Computed values

1. Na2CdSnS4 [I-42m]: r²SCAN+rVV10, fully quasi-harmonic mean linear thermal expansion at 300 K in the full quasi-harmonic approximation by r2SCAN 42.5 10⁻⁶/K
2. Tm2NiAs2 [P63/mmc]: r2SCAN mean linear thermal expansion at 300 K in the full quasi-harmonic approximation by r2SCAN 7.9 10⁻⁶/K, share of the positive part of the expansion at 300 K that modes with a negative Grüneisen parameter cancel, by r2SCAN 25 %
3. La2Rh3Si5 [Ibam]: r2SCAN mean linear thermal expansion at 300 K in the full quasi-harmonic approximation by r2SCAN 9.2 10⁻⁶/K, share of the other modes' expansion at 300 K that stiffening modes cancel, by r2SCAN 1 %
4. zinc metavanadate [No. 60]: r2SCAN mean linear thermal expansion at 300 K in the full quasi-harmonic approximation by r2SCAN 10.3 10⁻⁶/K, share of the positive part of the expansion at 300 K that modes with a negative Grüneisen parameter cancel, by r2SCAN 0.0 %, mismatch between 17 × 10⁻⁶/K and the mean linear thermal expansion at 300 K by r2SCAN 7.3 10⁻⁶/K